Simulation summary

Q: What does r²SCAN+rVV10 give for an N atom (in BCl2H5HfN3; bonded to 2 H and Hf) of the adsorbed product of the step Hf-N-H* + BCl3 → Hf-N-BCl2* + HCl (earlier: HfCl4 binds at N-H and loses Cl as HCl, then NH3 replaces the grafted group's Cl with NH2, releasing HCl (three times)) on β-Si3N4(0001) with 6.0 NH2 and 6.0 NH per nm² (coverage 0.67 per nm²) (remark: the product may have lower forms)?
A: The minimum N–H bond length is 1.01 angstrom, the N-H bond length (max) is 1.02 angstrom, the internuclear distance of the nitrogen-hafnium bond is 2.13 angstrom and the height relative to the topmost heavy atom of the surface before adsorption is 2.0 angstrom.

Task: estimate the r²SCAN+rVV10 result for a surface N atom (bonded to 2 H and Al, and to Mo of the adsorbate; accepting an H bond from N, donating 2 H bonds to N; 0.2 Å above the adsorbate-free surface's top heavy atom) beside intact adsorbed MoO2Cl2 on (3NH2 + NH3)/AlN(0001) with one adsorbate on each top-layer Al (coverage 1.00 per nm²) (remark: the slab has an unscreened polarization field).
Answer: minimum N–H bond length 1.02 angstrom, N-H bond length (max) 1.04 angstrom, internuclear distance of the nitrogen-aluminum bond 2.00 angstrom, bond length between surface N and adsorbate Mo 2.39 angstrom, H···A contact length of the accepted hydrogen bond (D = N) 2.31 angstrom and min. donated HB length (H···N) 1.87 angstrom